Simulation summary

formula  system  functional  remark  result
Ca on Ga's site with added H near the interface of Al2O3 on GaN(0001)  3.3 Å into the GaN from interface 1, the Ga face, (0001), of GaN against Al2O3  HSE06  one site in one model  total spin magnetisation in charge state +1 1 Bohr magnetons; Hirshfeld spin on the main spin-bearing atom, N, q = +1 0.56 Bohr magnetons
B incorporated in place of trivalent Si (bonded to three Si) near the interface of the HfO2/Si(001) stack  interface 2 (lower Si(001) face in contact with HfO2), 0.7 Å into the Si  HSE06  one site in one model  total spin magnetisation in charge state 0 0.00 Bohr magnetons; d(B–Si), shortest bond of the B atom, q = 0 2.012 Å; IAO charge of the B atom, charge state 0 -0.49 e
Zn_Si substitutional defect near the amorphous SiO2–amorphous InGaZnO4 interface, model 2  1.6 Å from interface 2 in a-SiO2, coordinated by 4 O  HSE06  one site in one model  total spin magnetisation in charge state 0 0.00 Bohr magnetons; d(Zn–O), shortest bond of the Zn atom, q = 0 1.824 Å; IAO charge of the Zn atom, charge state 0 1.52 e
one F atom on free-standing graphene with a four-atom hole (one C and its three neighbours) whose 6 rim atoms each carry one H  in the landing configuration  HSE06-D3(BJ) on r²SCAN+rVV10 geometries  -  net spin moment 1 Bohr magnetons
H-decorated V_Ga near the As-terminated interface of Al2O3 on In0.5Ga0.5As(001)  5.4 Å deep in In0.5Ga0.5As, interface 1, top As-terminated In0.5Ga0.5As(001)/Al2O3 interface  HSE06  one site in one model  total spin magnetisation in charge state -2 0.00 Bohr magnetons; d(H–As), shortest bond of the H atom, q = -2 1.509 Å; IAO charge of the H atom, charge state -2 0.04 e
a Ge vacancy near the interface of SiO2 on Ge(001)  3.4 Å into the Ge from interface 1, at a site bonded to 4 Ge  HSE06  one site in one model  total spin magnetisation in charge state -3 1 Bohr magnetons; shortest distance between Ge atoms on opposite sides of the vacancy, charge state -3 3.20 Å; Hirshfeld spin on the main spin-bearing atom, Ge, q = -3 0.16 Bohr magnetons
nitrogen vacancy near the a-Al2O3/a-Si3N4 interface  1.2 Å from interface 2 in a-Si3N4, coordinated by 3 Si  HSE06  one site in one model  total spin magnetisation in charge state -1 0.00 Bohr magnetons; shortest distance between Si atoms on opposite sides of the vacancy, charge state -1 2.33 Å
near-interface Ga vacancy, Si3N4 on the polar faces of Al0.25Ga0.75N  5.8 Å from interface 1 toward the Al0.25Ga0.75N bulk, metal-polar (0001) Al0.25Ga0.75N/Si3N4 boundary, bonds to 4 N  HSE06  one site in one model; the defect moves or rebonds away from this site  total spin magnetisation in charge state +4 1 Bohr magnetons; shortest distance between N atoms on opposite sides of the vacancy, charge state +4 1.27 Å; Hirshfeld spin on the main spin-bearing atom, N, q = +4 0.74 Bohr magnetons
NH2-treated Si dangling bond (N3 back-bonded) near the Si3N4/GaN interface on the polar faces  Si3N4/GaN interface #2 (N-polar, (000-1)), 1.0 Å on the amorphous Si3N4 side  HSE06  one site in one model  total spin magnetisation in charge state 0 0.00 Bohr magnetons
Ge on Si's site near the interface of SiO2 on Si0.75Ge0.25(001) strained to Si  1.2 Å from interface 1 in a-SiO2, coordinated by 4 O  HSE06  one site in one model  total spin magnetisation in charge state 0 0.00 Bohr magnetons; d(Ge–O), shortest bond of the Ge atom, q = 0 1.721 Å; IAO charge of the Ge atom, charge state 0 1.70 e
interstitial O atom in the vicinity of the a-Al2O3/a-InGaZn4O7 interface  z = 6.4 Å into a-InGaZn4O7 (z = 0 at interface 2), nearest bonded atoms 3 In at q = 0 and 3 In at q = -2  HSE06  one site in one model; its depth differs with its charge  total spin magnetisation in charge state -1 1 Bohr magnetons; d(O–In), shortest bond of the O atom, q = -1 2.070 Å; IAO charge of the O atom, charge state -1 -0.84 e; Hirshfeld spin on the main spin-bearing atom, O, q = -1 0.48 Bohr magnetons
an O vacancy with added 2 F near the interface of amorphous HfO2 on amorphous SiO2  2.7 Å into the amorphous HfO2 from interface 1  HSE06  one site in one model  total spin magnetisation in charge state 0 0.00 Bohr magnetons